Computed values

formula & case & functional & remark & result \\
\hline
free-standing (010) slab of polar orthorhombic (Pca21) ZrO2 with 6 cation layers & polar axis c, with 1 × (O replaced by 2 F) on each face per 27 Å² cell & r2SCAN+rVV10 & not checked against measurements & mid-film polar off-centering as a proportion of bulk, measured along the bulk off-centering direction 110 %; modulus of the in-plane polar displacement uIP (cations relative to anions, slab centre) 0.318 angstrom; out-of-plane cation–anion polar displacement magnitude δ⊥ at the film center 0.000 angstrom \\
a free-standing (010) film of 8 cation layers cut from polar orthorhombic (Pca21) HfO2 & polar axis c, bare & r2SCAN+rVV10 & not checked against measurements & mid-film polar off-centering as a proportion of bulk, measured along the bulk off-centering direction 105 %; modulus of the in-plane polar displacement uIP (cations relative to anions, slab centre) 0.303 angstrom; out-of-plane cation–anion polar displacement magnitude δ⊥ at the film center 0.000 angstrom \\
free-standing (111) slab of polar orthorhombic (Pca21) Hf0.5Zr0.5O2 with 5 cation layers & polar axis c, Hf and Zr in alternate planes, with 4 × (O replaced by 2 F) on each face per 45 Å² cell & r2SCAN+rVV10 & not checked against measurements & mid-film polar off-centering as a proportion of bulk, measured along the bulk off-centering direction 75 %; modulus of the in-plane polar displacement uIP (cations relative to anions, slab centre) 0.221 angstrom; mid-film polar displacement δz (cations relative to anions, z toward the positive face) 0.061 angstrom \\
isolated AlN(0001) slab of 6 cation planes built from the P6_3mc wurtzite phase & 2×2 cell, with 2 × (F⁻ added on the positive face and H⁺ added on the negative face) per 33 Å² cell & r2SCAN+rVV10 & not checked against measurements & mid-film polar off-centering as a proportion of bulk, measured along the bulk off-centering direction 80 %; modulus of the in-plane polar displacement uIP (cations relative to anions, slab centre) 0.001 angstrom; mid-film polar displacement δz (cations relative to anions, z toward the positive face) 0.470 angstrom \\
isolated GaN(10-10) slab of 6 cation planes built from the P6_3mc wurtzite phase & in-plane lattice relaxed, with areas as cut, bare & r2SCAN+rVV10 & not checked against measurements & mid-film polar off-centering as a proportion of bulk, measured along the bulk off-centering direction 101 %; modulus of the in-plane polar displacement uIP (cations relative to anions, slab centre) 0.645 angstrom; out-of-plane cation–anion polar displacement magnitude δ⊥ at the film center 0.000 angstrom \\